compound  space group  system  theory  theoretical energy band gap [eV]
Zr₈TiTa₃Pd₃₂Al₁₄  Cmm2  -  r²SCAN  0.00
Te₆S₃O₂₀  Pmn2₁  -  HSE  3.47
LiCa₃AlAs₂S₂  R3m  -  G0W0 with spin-orbit coupling  1.64
CsV₃O₈  P2₁/m  -  HSE  3.47
AlRhF6  P21/c  -  HSE  3.59
SrSiO₃  C2/c  -  r²SCAN  5.19
Al₇Si₂₈BC₂₈N₈  P3m1  -  HSE  2.77
RaZn3O4  P3121  -  HSE  2.83
NaAg₃Ge₂O₆  P6₃22  -  HSE  1.81
MgCd2TeSe2  Cmc21  start: r²SCAN  GW (G₀W₀@r2SCAN)  2.61
KPb6MoS24  Pm  -  r2SCAN+rVV10  0.00
La₇BiO₁₂  Pa3̄  -  HSE  4.05
TiTa₄N₅  R3̄m  -  r²SCAN  0.00
Cd14SnSe16  Pma2  -  HSE  1.53
TlSrVO₅  C2/c  -  HSE  3.47
MgBeTe₂  Pmc2₁  -  HSE  3.08